## clean hexagonal La2O3(0001), etch step HF(g) → F (on 1 La) + H (on 1 O) (HF splitting its H-F bond, starting over La and O), simulation cell of 1.20 nm²
RPBE//r2SCAN+rVV10 results
remark: not checked against measurements; other bonds change too
energy change for the same dissociation from isolated reactants to the lowest-energy product found, in any bonding arrangement: -1.04 eV

## amorphous Al2O3 with 7.2 F per nm², etch step HF(g) → F (on 1 Al) + H (on 1 O), with the surface's O-Al and O-Al parted (HF splitting its H-F bond, starting over Al and O), 1.11 nm² cell
r2SCAN+rVV10 results
remark: not checked against measurements; one patch of a glass that a learned potential made; other bonds change too; the surface is metastable, as it has a lower form
energy change for the same dissociation from isolated reactants to the lowest-energy product found, in any bonding arrangement: -2.09 eV

## clean m-HfO2(001), etch step *HfCl + HCl(g) → *HfCl-Cl + H (on 1 O), where Cl is shared with Hf (HCl splitting its H-Cl bond; once the site has reacted with 1 HCl), surface area of 1.06 nm² per cell
rev-vdW-DF2//r2SCAN+rVV10 results
remark: not checked against measurements; other bonds change too; the surface is metastable, as it has a lower form
energy of the lowest-lying product found for the same dissociation relative to the separated reactants (connectivity may differ from that written): -1.21 eV

## bare (110)-oriented InP substrate, etch step *PH + HCl(g) → Cl (on 1 In) + *PH-H (HCl splitting its H-Cl bond; once the site has reacted with 1 HCl), simulation cell of 1.47 nm²
rev-vdW-DF2//r2SCAN+rVV10 results
remark: not checked against measurements; other bonds change too
energy change for the same dissociation from isolated reactants to the lowest-energy product found, in any bonding arrangement: -0.71 eV

## β-Ga2O3(010) surface without terminating groups, etch step *GaF + HF(g) → *GaF-F + H (on 1 O), where F is shared with Ga (HF splitting its H-F bond; once the site has reacted with 1 HF), simulation cell of 1.37 nm²
r2SCAN+rVV10 results
remark: not checked against measurements; other bonds change too; the surface is metastable, as it has a lower form
energy change for the same dissociation from isolated reactants to the lowest-energy product found, in any bonding arrangement: -1.92 eV